Within r2SCAN+rVV10, monoclinic lithium guanidinate (P2₁/c) is found to have a Li root mean square displacement (1D RMSD) at 298 K of 0.128 Å, a C root mean square displacement (1D RMSD) at 298 K of 0.104 Å, a N root mean square displacement (1D RMSD) at 298 K of 0.122 Å and a H root mean square displacement (1D RMSD) at 298 K of 0.173 Å.